Q: What does r²SCAN+D4 give for a neutral Cl vacancy in RbCaCl3 in R3c (30-atom cell, from the pure elements)?
A: The defect formation energy is 4.89 eV.

Task: estimate the PET-OMAD-S (machine-learned potential) result for neutral H$_\text{i}$ in B$_4$GaP$_5$ in No. 160 (30-atom simulation cell, with respect to the elemental phases).
Answer: defect formation energy 1.22 eV

Task: estimate the optB88-vdW result for neutral P$_\text{Sb}$ in AlInPSb in No. 156 (36-atom simulation cell, with respect to the elemental phases) (remark: doubtful: it includes the strain energy of another functional's geometry).
Answer: defect formation energy -0.98 eV

Q: What does DFT-LDA give for neutral C$_\text{i}$ in intermetallic SrZn in No. 62 (32-atom host supercell, Sr-rich regime) (remark: doubtful: it includes the strain energy of another functional's geometry)?
A: The defect formation energy is 1.48 eV.

Task: estimate the DFT (PBEsol) result for a neutral Bi vacancy in Nb3Bi in Pm-3n (32-atom cell, Bi-rich).
Answer: defect formation energy 4.51 eV

Task: estimate the DFT (r2SCAN) result for neutral Li$_\text{i}$ in gallium aluminum arsenide (GaAl$_6$As$_7$) in No. 119 (28-atom simulation cell, with respect to the elemental phases).
Answer: defect formation energy 0.59 eV

Q: What does DFT (PBEsol) give for neutral Sb$_\text{As}$ (site 2 of 4) in As$_4$Ga$_8$PSb$_3$ in No. 8 (32-atom simulation cell, with respect to the elemental phases)?
A: The defect formation energy is 0.44 eV.

Q: What does hybrid DFT (HSE06) give for neutral Va$_\text{Mo}$ (site 2 of 3) in intermetallic Mo$_7$Ag in No. 123 (32-atom host supercell, Mo-rich regime) (remark: doubtful: it includes the strain energy of another functional's geometry)?
A: The defect formation energy is 3.45 eV.

Q: What does DFT (r2SCAN) give for neutral P$_\text{B}$ (site 3 of 5) in B$_5$N$_3$P$_2$ in No. 160 (40-atom simulation cell, with respect to the elemental phases)?
A: The defect formation energy is 5.80 eV.

Q: What does r²SCAN+rVV10 give for a neutral In-on-Nb antisite (site 2 of 2) in Nb4NiInC2 in P-6m2 (32-atom cell, from the pure elements)?
A: The defect formation energy is 2.27 eV.

Q: What does DFT-LDA give for neutral Va$_\text{Ni}$ (site 3 of 4) in intermetallic Mn$_2$PtNi$_9$ in No. 65 (24-atom simulation cell, with respect to the elemental phases) (remark: doubtful: it includes the strain energy of another functional's geometry)?
A: The defect formation energy is 2.30 eV.

Task: estimate the DFT-LDA result for neutral Cu$_\text{i}$ in barium copper silicide (BaCu$_2$Si) in No. 59 (32-atom simulation cell, with respect to the elemental phases) (remark: doubtful: it includes the strain energy of another functional's geometry).
Answer: defect formation energy 1.36 eV

Task: estimate the DFT (PBEsol) result for neutral Va$_\text{Sn}$ (site 2 of 5) in intermetallic Au$_4$AgCu$_2$Sn$_5$ in No. 156 (36-atom simulation cell, with respect to the elemental phases) (remark: doubtful).
Answer: defect formation energy 1.36 eV

Q: What does hybrid DFT (HSE06) give for a neutral Al vacancy in MnCo2Al in P4/mmm (32-atom cell, from the pure elements) (remark: doubtful: it includes the strain energy of another functional's geometry)?
A: The defect formation energy is 0.12 eV.

Q: What does SevenNet-0 (machine-learned potential) give for neutral Pd$_\text{P}$ in chromium platinum palladium phosphide (CrPt$_4$PdP) in No. 123 (28-atom simulation cell, with respect to the elemental phases)?
A: The defect formation energy is 1.98 eV.

Task: estimate the MS-PBEl result for neutral Rh$_\text{La}$ in intermetallic MgLaRh$_4$ in No. 216 (24-atom simulation cell, with respect to the elemental phases) (remark: doubtful: it includes the strain energy of another functional's geometry).
Answer: defect formation energy 2.80 eV

Task: estimate the DFT (PBEsol) result for neutral Va$_\text{Cl}$ (site 1 of 2) in sodium lithium iridium chloride (Na$_2$LiIrCl$_6$) in No. 146 (40-atom simulation cell, with respect to the elemental phases).
Answer: defect formation energy 2.92 eV

Task: estimate the DFT (r2SCAN) result for neutral Cu$_\text{i}$ in CGe$_6$Si$_5$Sn$_2$ in No. 1 (28-atom simulation cell, with respect to the elemental phases).
Answer: defect formation energy 0.21 eV

Task: estimate the DFT (PBEsol) result for neutral Va$_\text{In}$ (site 1 of 2) in indium gallium aluminum nitride (In$_2$Ga$_2$Al$_3$N$_7$) in No. 160 (42-atom simulation cell, with respect to the elemental phases).
Answer: defect formation energy 5.78 eV

Task: estimate the DFT (r2SCAN) result for neutral Va$_\text{Ta}$ in titanium tantalum niobium carbide (Ti$_2$TaNbC$_4$) in No. 166 (32-atom simulation cell, with respect to the elemental phases).
Answer: defect formation energy 6.46 eV

Q: What does DFT (PBEsol) give for a neutral Se vacancy (6-fold site) in La2Se3 in P21/m (30-atom cell, Se-rich) (remark: doubtful: a label or description may not fit the structure that was computed)?
A: The defect formation energy is 2.61 eV.

Q: What does DFT (r2SCAN) give for neutral Va$_\text{Sc}$ (site 2 of 3) in AsSc$_5$Se$_4$ in No. 71 (30-atom simulation cell, with respect to the elemental phases)?
A: The defect formation energy is 0.37 eV.

Q: What does r²SCAN+rVV10 give for neutral In$_\text{Cu}$ in copper indium oxide (Cu$_2$InO$_4$) in No. 88 (28-atom simulation cell, with respect to the elemental phases) (remark: doubtful: it includes the strain energy of another functional's geometry)?
A: The defect formation energy is -1.22 eV.

Q: What does DFT (PBEsol) give for neutral Va$_\text{Cd}$ (site 1 of 5) in Cd$_5$Se$_2$Te$_6$Zn$_3$ in No. 160 (48-atom simulation cell, with respect to the elemental phases)?
A: The defect formation energy is 1.85 eV.

Q: What does hybrid DFT (HSE06) give for neutral Va$_\text{Mo}$ (site 3 of 5) in intermetallic WMo$_{11}$ in No. 71 (24-atom host supercell, Mo-rich regime) (remark: doubtful: it includes the strain energy of another functional's geometry)?
A: The defect formation energy is 3.95 eV.

Q: What does rev-vdW-DF2 give for neutral Cu$_\text{Si}$ in scandium copper silicide (Sc$_3$Cu$_4$Si$_2$) in No. 189 (27-atom simulation cell, with respect to the elemental phases) (remark: doubtful: it includes the strain energy of another functional's geometry)?
A: The defect formation energy is 1.69 eV.

Task: estimate the r²SCAN+D3(BJ)-ATM+SOC result for neutral Va$_\text{In}$ (site 4 of 5) in As$_3$GaIn$_5$P$_3$ in No. 25 (24-atom simulation cell, with respect to the elemental phases) (remark: doubtful: it includes the strain energy of another functional's geometry).
Answer: defect formation energy 4.03 eV

Task: estimate the PET-OMat-S (machine-learned potential) result for neutral C$_\text{i}$ in intermetallic Fe$_3$Co$_4$ in No. 139 (35-atom host supercell, Fe-rich regime).
Answer: defect formation energy 1.28 eV

Q: What does hybrid DFT (HSE06) give for a neutral Cu-on-In antisite in La3Pd2CuIn3 in P31m (27-atom cell, from the pure elements) (remark: doubtful: it includes the strain energy of another functional's geometry)?
A: The defect formation energy is 1.19 eV.

Task: estimate the DFT (r2SCAN) result for a neutral N-on-C antisite in Hf2Zr2CN3 in R-3m (32-atom cell, from the pure elements) (remark: doubtful).
Answer: defect formation energy -1.74 eV

Q: What does DFT-LDA give for neutral Va$_\text{Sr}$ (site 2 of 2) in strontium hafnium aluminum oxide (Sr$_3$HfAl$_2$O$_9$) in No. 164 (45-atom simulation cell, with respect to the elemental phases) (remark: doubtful: it includes the strain energy of another functional's geometry)?
A: The defect formation energy is 9.68 eV.

Task: estimate the hybrid DFT (HSE06) result for neutral Cu$_\text{Pt}$ (4-fold site) in barium platinum copper germanide (Ba$_2$Pt$_3$CuGe$_4$) in No. 115 (30-atom simulation cell, with respect to the elemental phases) (remark: doubtful: it includes the strain energy of another functional's geometry).
Answer: defect formation energy 1.24 eV